Simulation summary

Within r²SCAN, a neutral sulfur vacancy defect in anhydrite III (calcium sulphate) [No. 181] (54-atom supercell) is found to have a total spin magnetic moment of the cell of 2 μB and a largest single-site spin moment (m$_{max}$) of 0.393 μB.

Within GGA-PBEsol, Pt substituting for Ni (next to 12 Ni) in Ni7Sn [Fm-3m] (1 in 28) (remark: doubtful) is found to have a total spin magnetic moment of the cell of 8.934 μB.

Re substituting for Nb in wolframite-type ScNbO4 [P2/c] (25% Re) was studied in TASK, where its total spin magnetic moment of the cell equals 1.999 μB and its largest single-site spin moment (m$_{max}$) equals 1.761 μB.

Germanium on the phosphorus site in CaSr$_2$P$_2$O$_8$ [No. 166] (1/8 substitution) was studied in r²SCAN, where its total spin magnetic moment of the cell equals 1 μB and its largest single-site spin moment (m$_{max}$) equals 0.347 μB.

Silicon on the arsenic site in K$_2$FrAs [No. 225] (1/8 substitution) was studied in GGA-PBEsol, where its total spin magnetic moment of the cell equals 1 μB and its largest single-site spin moment (m$_{max}$) equals 0.517 μB.

Within HSEsol, a neutral molybdenum-on-selenium antisite defect (site 3 of 4) in a sheet of Mo$_3$WSe$_4$Te$_4$ (72-atom supercell) is found to have a total spin magnetic moment of the cell of 2 μB and a largest single-site spin moment (m$_{max}$) of 2.083 μB.

Within r²SCAN, Se substituting for Cl in CrFCl2 [Immm] (1 in 16) is found to have a total spin magnetic moment of the cell of 1 μB and a largest single-site spin moment (m$_{max}$) of 2.526 μB.

A neutral In vacancy (next to 1 N) in In5NP4 [I-4] (30-atom cell) was studied in GGA-PBEsol (remark: doubtful), where its total spin magnetic moment of the cell equals 0.224 μB and its largest single-site spin moment (m$_{max}$) equals 0.014 μB.